Simulation summary

formula & system & theory & remark & d(Ta–H) [Å] & Ta-Ta bond length (min) [Å] & longest Ta–Ta bond [Å] & distance from surface Ta to the bonded O atom of the adsorbate [Å] \\
\hline
pristine Ta(110) & surface Ta atom (bonded to H and 10 Ta, and to O of the adsorbate; 0.1 Å above the adsorbate-free surface's top heavy atom) beside reacted iPrOH (split into C3H7O (on Ta) and H (on Ta)), coverage 0.81 per nm² & r2SCAN+rVV10 & other products may be lower & 2.00 & 2.80 & 3.30 & 2.20 \\